DFT results

rev-vdW-DF2//r2SCAN+rVV10 predicts that the reaction O-H* + MoO2Cl2 → O-MoO2Cl* + HCl at a full inhibitor layer of isopropanol (bound by iPrOH + OH* → C3H7O* + H2O; 3.6 per nm²), less one molecule per cell, on amorphous Al2O3 film surface with an areal OH density of 7.2/nm² (A = 1.11 nm² per cell) (remark: not checked against measurements; one patch of a glass that a learned potential made; the slab has a lower form) has a transition-state energy (relative to the separated reactants) of 0.02 eV, an activation barrier (from the adsorbed state) of 1.04 eV, a reaction energy (from the separated reactants to the adsorbed products) of -0.36 eV and a reaction energy (from the separated reactants to the separated products) of -0.18 eV.
CCSD(T)//ωB97X-D3(BJ) predicts that the Sc(NH2)2⁺ + NH2⁻ channel in the electron-impact ion-pair dissociation of gas-phase Sc(NH2)3 (remark: not checked against measurements) has a thermochemical threshold energy at 0 K of 9.57 eV.